First-principles data

Fd-3m TiW(100) [bcc (100)] on Fm-3m Al(100) by r2SCAN+rVV10 => work of interfacial separation 3.65 J/m2, smallest cross-interface atomic separation 2.67 angstrom, V_CPD -0.47 eV
cubic potassium fluoride (100) on tetragonal barium titanate (100) by r2SCAN+rVV10 => work of interfacial separation 0.74 J/m2, smallest cross-interface atomic separation 2.00 angstrom, interfacial dipole energy -2.98 eV
I4/mcm Mo2B(001) on Im-3m Mo(110) by r2SCAN+rVV10 => work of interfacial separation 5.96 J/m2, smallest cross-interface atomic separation 2.21 angstrom, V_CPD 0.33 eV
hexagonal dysprosium(10-10) on monoclinic yttrium niobate (010) by r2SCAN+rVV10 (remark: this method failed a lab check: work of separation) => work of interfacial separation 1.57 J/m2
dimolybdenum boride (101)–nickel monoaluminide (110) interface by r2SCAN+rVV10 => work of separation (WoS) 3.79 J/m2, work of adhesion (capped at twice the metal surface energy) 3.79 J/m2, Young's contact angle 26 deg, equilibrium interface separation d_eq 1.59 angstrom
cubic lithium telluride (111) on indium monoselenide (0001) (P6_3/mmc) by r2SCAN+rVV10 => work of interfacial separation 0.23 J/m2, smallest cross-interface atomic separation 3.05 angstrom, interfacial dipole energy -0.14 eV
orthorhombic tantalum(V) nitride (110) on rhombohedral gallium oxide (01-12) by r2SCAN+rVV10 => work of interfacial separation 1.74 J/m2, smallest cross-interface atomic separation 1.90 angstrom, interfacial dipole energy 0.08 eV
ditungsten carbide (101)–ruthenium aluminide (110) interface by r2SCAN+rVV10 => work of separation (WoS) 4.07 J/m2, work of adhesion (capped at twice the metal surface energy) 4.07 J/m2, Young's contact angle 60 deg, equilibrium interface separation d_eq 1.94 angstrom
orthorhombic Cu3Al(001) on cubic silver bromide (100) by r2SCAN+rVV10 (remark: this method failed a lab check: work of separation) => work of interfacial separation 1.39 J/m2
orthorhombic scandium monosilicide (010) on orthorhombic scandium(III) telluride (001) by r2SCAN+rVV10 (remark: this method failed a lab check: work of separation) => work of interfacial separation 0.93 J/m2
tetragonal hafnium silicate (110) on cubic chromium nitride (100) by r2SCAN+rVV10 => work of interfacial separation 1.10 J/m2, smallest cross-interface atomic separation 1.90 angstrom, interfacial dipole energy 1.06 eV
corundum-type gallium oxide (0001)–nickel(111) interface by r2SCAN+rVV10 (remark: this method failed a lab check: a work of adhesion's change between two substrates) => work of separation (WoS) 1.45 J/m2, work of adhesion (capped at twice the metal surface energy) 1.45 J/m2, Young's contact angle 114 deg
P42/mnm TaO2(100) on P63mc GaN(11-20) by r2SCAN+rVV10 (remark: this method failed a lab check: work of separation) => work of interfacial separation 2.13 J/m2
tetragonal titanium trialuminide (001) on rhombohedral copper gallium oxide (01-12) by r2SCAN+rVV10 (remark: this method failed a lab check: work of separation) => work of interfacial separation 2.06 J/m2
tetragonal SrZnF4(101) on monoclinic scandium niobate (010) by r2SCAN+rVV10 => work of interfacial separation 1.27 J/m2, smallest cross-interface atomic separation 1.97 angstrom, interfacial dipole energy 0.62 eV
hexagonal hafnium(0001) on hexagonal dysprosium(0001) by r2SCAN+rVV10 => work of interfacial separation 2.97 J/m2, smallest cross-interface atomic separation 3.04 angstrom, V_CPD 1.26 eV